DFT results

## orthorhombic HfSi2 (Fddd, orthorhombic), same cell size and shape as TiSi2
DFT (r2SCAN) results
mean nearest-neighbour (NN) spacing: 2.521 angstrom
⟨d_NN⟩ (Hf site, 10-fold coordination): 2.676 angstrom

## monoclinic BeHgZn2Te4 (C2, monoclinic), biaxially strained by +2.4% in the (001) plane, cell otherwise fixed
DFT (PBEsol) results
mean nearest-neighbour (NN) spacing: 2.630 angstrom
smallest first-neighbour distance of mercury: 2.812 angstrom
d_max from Hg to its first coordination shell: 2.829 angstrom

## rhombohedral RhAl (R-3m, rhombohedral), same cell size and shape as CoAl
DFT (PBEsol) results
mean nearest-neighbour (NN) spacing: 2.465 angstrom
⟨d_NN⟩ (Rh site, 12-fold coordination): 2.573 angstrom

## rhombohedral CdMnO2 (R-3m, rhombohedral), biaxially strained by +2.4% in the (0001) plane, cell otherwise fixed
DFT (PBE) results
mean nearest-neighbour (NN) spacing: 2.313 angstrom
smallest first-neighbour distance of manganese: 2.274 angstrom
d_max from Mn to its first coordination shell: 2.274 angstrom

## SiO2 (P6222), +3% biaxial strain in the (11-20) plane, other dimensions held
DFT (PBE) results
mean nearest-neighbour (NN) spacing: 1.655 angstrom
smallest first-neighbour distance of oxygen: 1.651 angstrom
d_max from O to its first coordination shell: 1.658 angstrom

## Ge2SiN4 (Cc), -3% uniaxial strain along [010], other dimensions held
DFT (r2SCAN) results
mean nearest-neighbour (NN) spacing: 1.763 angstrom
smallest first-neighbour distance of nitrogen: 1.718 angstrom
d_max from N to its first coordination shell: 1.861 angstrom

## InTe, sheet, on the lattice of InSe
DFT (PBEsol) results
mean nearest-neighbour (NN) spacing: 2.762 angstrom
out-of-plane distance between the outermost atoms: 5.848 angstrom
⟨d_NN⟩ (Te site, 3-fold coordination): 2.778 angstrom

## monoclinic CdGeN2 (P2_1/c, monoclinic), same cell size and shape as ZnGeN2
DFT (PBE) results
mean nearest-neighbour (NN) spacing: 1.892 angstrom
⟨d_NN⟩ (Cd site, 4-fold coordination): 2.151 angstrom

## orthorhombic SrSc2ZrO6 (Pmc2_1, orthorhombic), same cell size and shape as SrSc2TiO6
DFT (PBEsol) results
mean nearest-neighbour (NN) spacing: 2.073 angstrom
⟨d_NN⟩ (Zr site, 6-fold coordination): 2.186 angstrom

## trigonal Ga4Al2P3As3 (P3m1, trigonal), same cell size and shape as In4Al2P3As3
DFT (PBE) results
mean nearest-neighbour (NN) spacing: 2.542 angstrom
⟨d_NN⟩ (Ga site, 4-fold coordination): 2.567 angstrom

## Ti6BSi2 (P-62m), +3% shear strain between [1-100] and [0001]
DFT (PBE) results
mean nearest-neighbour (NN) spacing: 2.482 angstrom
smallest first-neighbour distance of boron: 2.300 angstrom
d_max from B to its first coordination shell: 2.336 angstrom

## TiNbAlC (P-6m2), +1% biaxial strain in the (0001) plane, other dimensions held
DFT (PBEsol) results
mean nearest-neighbour (NN) spacing: 2.315 angstrom
smallest first-neighbour distance of niobium: 2.185 angstrom
d_max from Nb to its first coordination shell: 2.185 angstrom

## rhombohedral Y3InS3Se3 (R3m, rhombohedral), same cell size and shape as Bi3InS3Se3
PBE+D3(BJ) results
mean nearest-neighbour (NN) spacing: 2.717 angstrom
⟨d_NN⟩ (Y site, 6-fold coordination): 2.812 angstrom

## monoclinic MgGeSi2O7 (C2, monoclinic), same cell size and shape as MgSnSi2O7
DFT (PBE) results
mean nearest-neighbour (NN) spacing: 1.733 angstrom
⟨d_NN⟩ (Ge site, 6-fold coordination): 1.993 angstrom

## trigonal Ga3B3N4P2 (P3m1, trigonal), same cell size and shape as Al3B3N4P2
rev-vdW-DF2 results
mean nearest-neighbour (NN) spacing: 1.865 angstrom
first-shell ⟨d⟩ at the Ga site: 1.813 angstrom

## monoclinic CoNi3Ge2Si2 (Pm, monoclinic), ε = +1.5% along [001], all other strain components zero
DFT (r2SCAN) results
mean nearest-neighbour (NN) spacing: 2.299 angstrom
smallest first-neighbour distance of cobalt: 2.246 angstrom
d_max from Co to its first coordination shell: 2.829 angstrom